r²SCAN gives AlGa$_{4}$Zn$_{3}$Ca$_{2}$ in P$\bar{4}$m2 a shear modulus G of 43.1 GPa, a Young's modulus E of 107 GPa, a Poisson's ratio σ of 0.24, a mass per unit volume of 5.13 g/cm³, a bulk modulus B of 66.8 GPa and a universal anisotropic index of 0.11.
r²SCAN predicts that Al$_{5}$Ni$_{2}$La in Immm has a shear modulus G of 66.9 GPa, a Young's modulus E of 165 GPa, a Poisson's ratio σ of 0.23, a mass per unit volume of 4.78 g/cm³, a bulk modulus B of 101 GPa and a universal anisotropic index of 0.25.